Calculations on the protonolysis reaction Sn(CH3)3(NH2)(g) + NH3(g) → Sn(CH3)2(NH2)2(g) + CH4(g) with ωB97X-D3(BJ) yield a Sn-C distance (reacting bond in the first reactant) of 2.13 Å, a Sn-C Mayer bond order (reacting bond in the first reactant) of 1.04, a Hirshfeld charge on the Sn in the first reactant of 0.56 e, a H-N distance (reacting bond in the second reactant) of 1.01 Å and a H-N Mayer bond order (reacting bond in the second reactant) of 1.00.